DFT results

We ran optB88-vdW//rev-vdW-DF2 on PF2* → PF* + F* on Al/Co-terminated CoAl(110) (remark: the same calculation in rev-vdW-DF2 missed its lab check) and found that its activation energy from the adsorbed reactant is 0.18 eV.
When Au-Al divacancy in AuAl2 (Fm-3m) is calculated with r2SCAN (remark: not checked against measurements; a lower path may exist), the migration activation volume is -7.0 Å³, the harmonic transition state theory (hTST) attempt frequency is 210 THz and the magnitude of the imaginary frequency at the saddle point is 1.0 THz.
We ran HSE06 on strontium on the carbon site in 3C-carborundum (charge +4) (remark: from a small supercell, whose images affect the defect strongly; rough, as an atom is too loosely held to be harmonic) and found that its Sr self-force constant (same in all directions) is 6.9 eV/Å².
We ran r2SCAN+rVV10 on a Si atom (in H5Si2; bonded to 2 H and Si, and to O of the surface) of reacted Si2H6 (split into H5Si2 (on O) and H (on Al)) on bare (0001) surface of α-Al2O3 (coverage 0.73 per nm²) (remark: other products may be lower) and found that its minimum Si–H bond length is 1.48 Å, its maximum bond distance r_max(Si–H) is 1.58 Å, its interatomic distance between bonded Si atoms is 2.35 Å, its length of the Si-O bond to the substrate is 1.68 Å and its vertical position with respect to the top non-H surface atom prior to adsorption is 1.8 Å.
When rutile TiO2 ((101) film clamped to the lattice of SnO2, space group Pc, the ideal rutile cell's axes) is calculated with LDA (remark: the same calculation in r2SCAN+rVV10 missed its lab check; the cell is polar, so this may be a frozen ferroelectric's response; r2SCAN+rVV10 missed a lab check of how strain shifts anatase's soft mode; undoped rutile TiO2 comes out much too soft), the polar soft-mode frequency ωSM along a is 128 cm⁻¹, the soft-mode wavenumber along b is 206 cm⁻¹, the soft TO mode frequency for E ∥ c is 128 cm⁻¹, the relative weight of the soft mode in the phonon part of the permittivity (E ∥ a) is 0.77, the fractional soft-mode contribution to ε_ion along b is 0.90 and the relative contribution of the soft mode to the lattice dielectric constant along c is 0.78.
We ran optB88-vdW//rev-vdW-DF2 on the reaction Al(CH2CHCH2)(C2H5)2* → Al(C2H5)2* + CH2CHCH2* on Al/Ir-terminated IrAl(110) (remark: this method puts whole depositions too far uphill) and found that its reaction energy for separately adsorbed reactants and products is -0.39 eV.
When gaseous PhCHO (name: benzaldehyde) is calculated with ωB97M-V//ωB97X-D3(BJ), the C 2p character of the excess-electron orbital in the relaxed anion is 79 %, the O 2p character of the excess-electron orbital in the relaxed anion is 18 % and the r_rms (added-electron orbital, anion at its optimized geometry) is 2.3 Å.
We ran ωB97X-D3(BJ) on gaseous SrO⁺ (doublet, cation of: strontium monoxide) and found that its strontium–oxygen distance is 2.129 Å.
We ran CCSD(T)//ωB97X-D3(BJ) on the gas-phase EI fragmentation Ta(O)H + e⁻ → [TaO]⁺ + H + 2e⁻ (remark: not checked against measurements; a ground state's spin is unsure) and found that its reaction threshold energy from thermochemistry at 0 K is 10.36 eV.
We ran transition-state theory on r2SCAN+rVV10 (no better than guessing on published processes) on the initial uptake of Mo(C6H6)2 after the inhibitor (dimethylamino)trimethylsilane (100 Pa; a layer with a one-molecule gap in each cell wherever it stays) on bare W(110) surface versus an amorphous Si3N4 surface with 4.3 NH2 per nm² and 4.3 NH per nm² (precursor at 10 Pa) (remark: this method missed its lab check on sticking probabilities; first steps on ideal surfaces, not a film's selectivity; one patch of a glass that a learned potential made; the limits are for a further step that takes 1 s or no time; the slab has a lower form; this approach missed its lab check on selectivity; uptake on Si3N4 may be too low; uptake on W(110) may be too high) and found that its lower bound on log10 of the ratio of uptake rates, W(110) to Si3N4, at 150 °C is 16.8, its lower bound on log10 of the ratio of uptake rates, W(110) to Si3N4, at 250 °C is 14.5, its lower bound on log10 of the ratio of uptake rates, W(110) to Si3N4, at 350 °C is 13.0, its upper bound of log_10(r_W(110)/r_Si3N4), r = uptake rate, at 150 °C is 20.4, its upper bound of log_10(r_W(110)/r_Si3N4), r = uptake rate, at 250 °C is 17.4 and its upper bound of log_10(r_W(110)/r_Si3N4), r = uptake rate, at 350 °C is 15.2.
We ran r2SCAN on r2SCAN+rVV10 geometries on a surface Mo atom (bonded to 10 Mo, and to 2 Cl of the adsorbate; 0.1 Å above the adsorbate-free surface's top heavy atom) beside reacted InCl3 (split into In (on Mo) and 3 × Cl (on Mo)) on pristine Mo(110) (coverage 0.89 per nm²) (remark: other products may be lower) and found that its net Bader charge of the molybdenum atom in the ground state is 0.24 e and its final-state Bader charge of Mo, including the core-hole charge is -0.17 e.
We ran LAK ΔSCF on r2SCAN geometries on an O atom (neighbours Ga at 1.83 Å (which has 4 O), In at 2.11 Å (5 O), In at 2.19 Å (6 O)) in amorphous InGaO_x (In/Ga = 3/1) (defect-free, quenched sample 1) (remark: not checked against measurements; a learned potential made the glass) and found that its O 1s core-level binding energy shift relative to the O average in the defect-free film is 0.60 eV.
When the etch step *OH + *OH → *O + H2O(g) (H2O forming from OH and a neighbouring OH; once the site has reacted with 2 HCl) on pristine wurtzite ZnO(10-10) (1.34 nm² cell) is calculated with rev-vdW-DF2//r2SCAN+rVV10 (remark: not checked against measurements; other bonds change too; the initial surface may have a lower form), the ΔE of reaction to fully separated products, at the best site located is 1.81 eV.
We ran B2GP-PLYP-D3(BJ)//ωB97X-D3(BJ) on gaseous Se(SiMe3)⁺ (triplet, cation of: (trimethylsilyl)selenium) (remark: the singlet is spin-contaminated, so the true gap is probably about twice this) and found that its singlet energy relative to the triplet (without ZPE) is 0.43 eV.
When the gas-phase dissociative electron attachment e⁻ + SiPh → Si + Ph⁻ is calculated with CCSD(T)//ωB97X-D3(BJ) (remark: not checked against measurements), the reaction threshold energy from thermochemistry at 0 K is 2.42 eV.
We ran HSE06+rVV10 on r2SCAN+rVV10 geometries on single Ru atom on free-standing ML 1H-MoS2 with one empty S column (remark: not checked against measurements) and found that its trans-sheet penetration energy barrier measured from the as-landed position is 2.71 eV.
When vacancy-compensated Pb-doped ZrO2 in the antipolar Pbca structure, 6.25% Pb on cation sites, 3.12% V_O on O sites (stress-free, one quasi-random Zr30Pb2O62 cell) is calculated with r2SCAN+rVV10, the volume per cation is 33.98 Å³.
We ran r2SCAN on an aluminum interstitial in rhodium aluminide (Pm-3m) (remark: a host atom left its site as it relaxed) and found that its defect relaxation volume (216-site supercell) is 27.7 Å³ and its separation between the defect atom and its nearest Rh neighbour is 2.21 Å.
When defect complex of an oxygen vacancy and an added nitrogen atom near the a-HfO2/a-In3GaZn2O8 heterointerface (0.1 Å into the amorphous HfO2 from interface 1) is calculated with HSE06 (remark: one site in one model; this method missed its lab check), the A_iso(14N) of the atom with the highest spin population, q = +2 is 33.6 MHz.
When a surface Si atom (bonded to 4 Si; 3.3 Å below the surface's top heavy atom; one of 8 alike) of 2×1-reconstructed Si(100) slab with both atoms of every dimer singly Br-terminated is calculated with PBEsol ΔSCF on r2SCAN+rVV10 geometries (remark: its lab check passed, but had no case like this), the silicon 2p3/2 ionisation energy referred to the vacuum level and calibrated against one measured line is 104.69 eV and the silicon 2p3/2 core-electron binding energy shift (ΔCEBE) from the same level in the substrate is -0.07 eV.
We ran dielectric-dependent range-separated hybrid r2SCAN on Ga on B's site beside a vacancy of N in free-standing monolayer h-BN and found that its thermodynamically stable charge state with the Fermi level at mid-gap is 0.00 e, its q_max (stable charge states) is 1 e and its most negative stable charge state is -1 e.
We ran PBEsol on HSE06 geometries on phosphorus on the silicon site complexed with carbon on the silicon site in low quartz (silicon(IV) oxide) (charge 0, spin 1/2, about C1 symmetry, nucleus: O with 1 C at 1.35 Å and 1 Si at 1.61 Å, 1.35 Å from the atom with the most spin) (remark: this charge is never the stable one) and found that its ¹⁷O hyperfine coupling (Axx + Ayy + Azz)/3 is -50.8 MHz, its uniaxial hyperfine constant b of the oxygen-17 nucleus (A∥ = a + 2b) is -14.7 MHz, its e²qQ/h for ¹⁷O is -9.62 MHz and its atomic spin population (Voronoi partitioning) is 0.093 electrons.
We ran scalar-relativistic r2SCAN on an isolated pair of neutral He and N atoms (lowest electronic state found, classical scattering by the repulsive part of the potential, N striking He at rest, by laboratory energy) (remark: not checked against measurements) and found that its nuclear stopping cross-section Sn(E) at E = 450 eV is 88.8 eV Å², its nuclear stopping cross-section Sn(E) at E = 1350 eV is 119 eV Å², its nuclear stopping cross-section Sn(E) at E = 4499 eV is 118 eV Å² and its nuclear stopping cross-section Sn(E) at E = 13498 eV is 85.9 eV Å².
When the surface reaction (CH3)3CNH2(a) → (CH3)3CNH(a) + H(a) on the Si termination of hexagonal MoSi2(10-11) is calculated with RPBE//rev-vdW-DF2, the activation energy from the adsorbed reactant is 1.05 eV and the transition-state energy referenced to the vapor-phase reactant is 0.76 eV.